DFT (r2SCAN) predicts that NbRh3Al2 (P4/mmm) has a shear modulus of 120 GPa, an elastic modulus (E) of 306 GPa, a Poisson's ratio of 0.27, a mass per unit volume of 9.00 g/cc, a bulk modulus of 225 GPa and a universal anisotropy index A^U of 0.10.